r2SCAN+U run on ZnNi7Fe16O32 [#1] finished: formation energy per atom = -1.61 eV atom⁻¹
r2SCAN+rVV10 run on AgSe6Br2 [#2] finished: formation energy per atom = -0.10 eV atom⁻¹
r2SCAN+rVV10 run on Y2CuTe [#63] finished: formation energy per atom = -0.88 eV atom⁻¹
DFT (r2SCAN) run on LaRhAsO [#129] finished: formation energy per atom = -2.17 eV atom⁻¹
DFT (r2SCAN) run on NbMo2Fe9 [#166] finished: formation energy per atom = 0.17 eV atom⁻¹
DFT (r2SCAN) run on RbTaWO6 [#74] finished: formation energy per atom = -2.69 eV atom⁻¹
DFT (r2SCAN) run on LaSbO4 [C2/c] finished: formation energy per atom = -2.54 eV atom⁻¹
DFT (r2SCAN) run on FrSb(PO4)2 [#147] finished: formation energy per atom = -2.17 eV atom⁻¹
r2SCAN+rVV10 run on Ba2Pd4PtBi3 [#115] finished: formation energy per atom = -0.59 eV atom⁻¹
r2SCAN+rVV10 run on Ba4BiBr3 [#65] finished: formation energy per atom = -1.79 eV atom⁻¹
DFT (r2SCAN) run on ZrCuZn [Immm] finished: formation energy per atom = -0.24 eV atom⁻¹
DFT (r2SCAN) run on Sr2PtZn3Sn4 [P-4m2] finished: formation energy per atom = -0.48 eV atom⁻¹